First-principles data

With r2SCAN on HSE06 geometries, we obtain for O on As's site next to Te on As's site in zinc-blende GaAs in F-43m (charge +1, spin 1/2, about C1 symmetry) (remark: this charge is never the stable one) a net spin on all the As atoms of 0.31 electrons, a net spin on all the Ga atoms of 0.59 electrons, a net spin on all the O atoms of 0.09 electrons and a net spin on all the Te atoms of 0.01 electrons.